Calculations on Hf substituting for Ti in TiCoSi (P-62m) (1 in 9) with optPBE-vdW (remark: doubtful: the average over energy may be far from the value at the Fermi level itself, and can even change the other way) yield a DOS within ~0.4 eV of EF of 0.716 states/eV per atom.

With DFT-LDA, we obtain for YNiP (P63/mmc, #194) a DOS within ~0.4 eV of EF of 0.491 states/eV per atom.

With SOGGA, we obtain for neutral antisite Ni on the As sublattice in NiSbAs (Pmn21, #31) (supercell of 24 atoms) a DOS within ~0.4 eV of EF of 0.470 states/eV per atom.

With r2SCAN+SOC, we obtain for Rb2NbCl6 (Fm-3m, #225) a DOS within ~0.4 eV of EF of 0.784 states/eV per atom.

With MS-PBEl, we obtain for Ag substituting for Cr in CrIr3 (Pm-3m) (1 in 8) a DOS within ~0.4 eV of EF of 0.789 states/eV per atom, a spin polarization P close to the Fermi level of 19.87 %, a cell spin magnetic moment of 8.057 μB and a maximum atom-resolved spin moment of 2.144 μB.

With DFT (PBEsol), we obtain for O incorporated on the C sublattice (site 1 of 2) in Zr8Al2C3N3 (P-3m1, #164) (1/9 substitution) a DOS within ~0.4 eV of EF of 0.324 states/eV per atom.

Calculations on Ba2PtGa (R3m) with DFT (PBEsol) yield a DOS within ~0.4 eV of EF of 0.874 states/eV per atom.

Calculations on Ti2NAs (P63/mmc, #194) with optPBE-vdW yield a DOS within ~0.4 eV of EF of 0.395 states/eV per atom.

Calculations on Sc2Mo2B3 (P-1) with r2SCAN meta-GGA yield a DOS within ~0.4 eV of EF of 0.445 states/eV per atom.

Calculations on Sc3ZrGa12 (P4/mmm) with DFT (PBEsol) yield a DOS within ~0.4 eV of EF of 0.360 states/eV per atom.

Calculations on a neutral Y vacancy (4-fold site) in Y4Ag (I4/mmm, #139) (supercell of 25 atoms) with DFT (PBEsol) yield a DOS within ~0.4 eV of EF of 1.366 states/eV per atom.

With DFT (PBEsol), we obtain for V2Mo13 (P-1, #2) a DOS within ~0.4 eV of EF of 0.570 states/eV per atom, a G_VRH of 117.1 GPa, an E_VRH of 306.9 GPa, a Poisson's ratio (Hill) of 0.311, a polycrystalline longitudinal sound velocity of 6.543 km/s and a transverse wave speed cT in a polycrystalline solid of 3.428 km/s.